crystal  system  theory  remark  spin-up channel area-specific resistance [fΩ m²]  AR_↓ [fΩ m²]
cobalt substituted for silicon at the (011) twin boundary in MnP-structured NiSi  3.01 solute atoms per nm²  r2SCAN + Landauer transport  this method missed its lab check on pure metals' clean boundaries; the solute hardly binds there; the solute's site lies off the boundary plane; what a magnetic solute adds depends strongly on the functional; may not be converged  6.04  5.26